Computed values

Crystal & Space group & Method & Strongest IR peak position [cm⁻¹] & Integrated intensity of the strongest infrared absorption band [km/mol] & Combined IR intensity of all vibrational modes [km/mol] & ω$_{LO}$,max [cm⁻¹] \\
\hline
monoclinic Tl$_{2}$Ni(SO$_{4}$)$_{2}$·6H$_{2}$O & #14 & r²SCAN+U and HSE06 & 3470 & 4624 & 29347 & 3518 \\
trigonal CaO$_{6}$SnTe & #163 & r²SCAN & 531 & 2370 & 5540 & 719 \\
triclinic Ga$_{2}$STe$_{3}$Zn & #1 & r²SCAN+rVV10 and r²SCAN & 317 & 456 & 1591 & 340 \\
trigonal F$_{6}$MgSnZn & #149 & r²SCAN & 364 & 571 & 2988 & 515 \\
HP-Bi$_{2}$O$_{3}$ & #159 & r²SCAN & 215 & 1128 & 5478 & 612 \\
monoclinic Mg$_{2}$MnS$_{6}$Sc$_{2}$ & #12 & r²SCAN and HSE06 & 233 & 1639 & 7272 & 404 \\
tetragonal Cu$_{2}$O$_{8}$Sr$_{5}$ & #139 & r²SCAN & 536 & 2631 & 7210 & 605 \\
alpha-MoO$_{4}$Zn & - & r²SCAN & 739 & 775 & 4096 & 1004 \\